Calculated properties

| crystal | system | functional | minimum interatomic distance between B of the adsorbed molecule and H of the substrate surface [Å] |
|---|---|---|---|
| Si(110), with one H on each top Si atom | B2H6 adsorbed, 1.25 nm² cell | r2SCAN+rVV10 | 2.90 |